| Compound | System | Method | Remark | E_ads − E_ads(clean surface), positive if weaker [eV] |
|---|---|---|---|---|
| chd adsorbed on Mo(110) precovered with 2.3 (EtCp) per nm² | 1.75 nm² cell, chd: 1,3-cyclohexadiene | rev-vdW-DF2 | this method missed its lab check on clean surfaces; the clean surface's cell may differ in width | 1.54 |
| Si₃H₈ on NiSi(111) with mixed Ni/Si termination and a dmap precoverage of 1.9 per nm² | 1.54 nm² cell, dmap: 1-dimethylamino-2-propoxide | optB88-vdW//rev-vdW-DF2 | the same calculation in rev-vdW-DF2 missed its lab check on clean surfaces; an adsorbed state may be short-lived; it may split as it lands; the layer has a lower arrangement that the search missed; the clean surface's cell may differ in width | -0.30 |
| RhH(PF₃)₄ adsorbed on the Rh(111) surface precovered with 1.9 × 10^14 PF₃/cm² | surface cell area 1.57 nm² | r2SCAN+rVV10//rev-vdW-DF2 | the same calculation in rev-vdW-DF2 missed its lab check on clean surfaces; the slab's lower magnetic state isn't used; it binds differently on the clean surface | -0.80 |
| CH3CHI adsorbed on Ru(0001) precovered with 2.5 acac per nm² | 1.59 nm² cell, acac: acetylacetonate | rev-vdW-DF2 | this method missed its lab check on clean surfaces; the clean surface's cell may differ in width | -0.68 |
| single N atom on the Ir(111) surface bearing 1.9 CH3C5H4 per nm² | surface cell area 1.61 nm² | rev-vdW-DF2 | this method missed its lab check on clean surfaces; the clean surface's cell may differ in width | 0.08 |
| Al(C2H5)3 adsorbed on Al-terminated Al3Ta(110) precovered with 5.0 C2H5 per nm² | 1.4 nm² cell | r2SCAN+rVV10//rev-vdW-DF2 | the same calculation in rev-vdW-DF2 missed its lab check on clean surfaces; it may split as it lands; an adsorbed state may be short-lived; it binds differently on the clean surface | 1.01 |
| atomic H adsorbed on Co/Si-terminated CoSi(100) precovered with 1.9 (Cp) per nm² | 1.56 nm² cell | r2SCAN+rVV10//rev-vdW-DF2 | the same calculation in rev-vdW-DF2 missed its lab check on clean surfaces; the slab's lower magnetic state isn't used; the clean surface's cell may differ in width | -0.05 |
| SiH₂I₂ adsorbed on Si-terminated CoSi₂(111) precovered with 5.4 Co per nm² | surface cell area 1.12 nm² | rev-vdW-DF2 | this method missed its lab check on clean surfaces; an adsorbed state may be short-lived; it may split as it lands; it binds differently on the clean surface | -2.32 |
| SiH₄ adsorbed on Si-terminated TaSi₂(101̄2) precovered with 9.2 Cl per nm² | surface cell area 1.53 nm² | r2SCAN+rVV10//rev-vdW-DF2 | the same calculation in rev-vdW-DF2 missed its lab check on clean surfaces; the surface itself rearranges; an adsorbed state may be short-lived; the layer has a lower arrangement that the search missed; may include a further rebuilding of the surface; the layer is metastable; the clean surface was searched harder than the layer; it binds differently on the clean surface | 0.72 |
| SiH₃SiHSiH₃ on the Ni-terminated (100) surface of δ-Ni₂Si (axes b < a < c) bearing 2.9 PF₃ species per nm² | surface cell area 1.05 nm² | rev-vdW-DF2 | this method missed its lab check on clean surfaces; the layer rearranges into a higher form than its reference, and a lower one may exist; an adsorbate has partly split; a bond is so stretched that an adsorbate may be little more than its pieces; an adsorbed state may be short-lived | 0.89 |
| Al(C₂H₅)₃ adsorbed on Al/Ni-terminated NiAl(110) precovered with 3.0 (EtCp) per nm² | surface cell area 1.64 nm² | optB88-vdW//rev-vdW-DF2 | the same calculation in rev-vdW-DF2 missed its lab check on clean surfaces; it may split as it lands; the clean surface's cell may differ in width; it binds differently on the clean surface | -0.18 |